When oxygen vacancy (V_O) in amorphous indium gallium zinc oxide with In:Ga:Zn = 4:1:1 is calculated with HSE06 (remark: a learned potential made the glass; probably too shallow; leaves out levels buried in the valence band; some of its traps are shallow in r2SCAN, and may ionise in a larger cell), the site-to-site spread (SD) of the occupied defect Kohn-Sham eigenvalue, charge state 0 is 0.36 eV. We ran r2SCAN on H interstitial in amorphous In-Ga-Zn-O (In:Ga:Zn = 2:1:1) (remark: a learned potential made the glass; not checked against measurements; leaves out levels buried in the valence band; some of its traps are shallow in r2SCAN, and may ionise in a larger cell) and found that its standard deviation over sites of the filled Kohn-Sham defect level (charge -1, as a hydroxyl beside two trapped electrons) is 0.33 eV. We ran r2SCAN on an O vacancy filled by one H in amorphous In-Ga-Zn oxide, In:Ga:Zn atomic ratio 1:3:6 (remark: a learned potential made the glass; not checked against measurements; leaves out levels buried in the valence band; some of its traps are shallow in r2SCAN, and may ionise in a larger cell) and found that its site-to-site spread (SD) of the occupied defect Kohn-Sham eigenvalue, charge state -1 is 0.36 eV. When H interstitial in amorphous In-Ga-Zn-O (In:Ga:Zn = 10:1:1) is calculated with r2SCAN (remark: a learned potential made the glass; not checked against measurements; leaves out levels buried in the valence band; some of its traps are shallow in r2SCAN, and may ionise in a larger cell), the standard deviation over sites of the filled Kohn-Sham defect level (charge -1, as a hydroxyl beside two trapped electrons) is 0.28 eV.